Computed values

With HSE, we obtain for HfTiVTe6 (space group #156) a largest spin moment on one atom of 1.745 μB.
With mTASK, we obtain for Nb3Mo2WC2N4 (space group #8) a density of states within about 0.4 eV of the Fermi level of 0.268 states/eV per atom.
Calculations on AgPd7Al8 (space group #8) with SG4 yield a density of states within about 0.4 eV of the Fermi level of 0.376 states/eV per atom.
Calculations on Hf3NbAl12 (space group #229) (cell parameters taken from Ti3NbAl12) with r²SCAN yield a density of states within about 0.4 eV of the Fermi level of 0.446 states/eV per atom.
With r²SCAN, we obtain for an ultrathin sheet of aluminum chloride oxide (AlOCl) an ionization energy of 8.2 eV.
With HSE, we obtain for tetragonal potassium metaniobate a theoretical band gap of 3.0 eV.
With MS-PBEl, we obtain for LaMn2GeSi (space group #107) a formation energy of -0.5 eV/atom.
With revTPSS, we obtain for Mg8Si3GeO16 (space group #6) (remark: doubtful: it includes the strain energy of another functional's geometry) a formation energy of -2.7 eV/atom.
With DFT-LDA, we obtain for TiMo3S2Te6 (space group P3m1) (at 1.5 GPa) a density of states within about 0.4 eV of the Fermi level of 0.338 states/eV per atom.
Calculations on Ti4TaCrSi4 (space group P3m1) with GAM (remark: doubtful: it includes the strain energy of another functional's geometry) yield a formation energy of 0.2 eV/atom.
Calculations on Li6PO5I (space group #216) with DFT-LDA (remark: without LO-TO splitting) yield a highest zone-center phonon frequency of 1021 cm-1.
Calculations on Ba2LiAg3In4 (space group #115) with PET-OMat-S (machine-learned potential) (remark: without LO-TO splitting) yield a highest zone-center phonon frequency of 282 cm-1.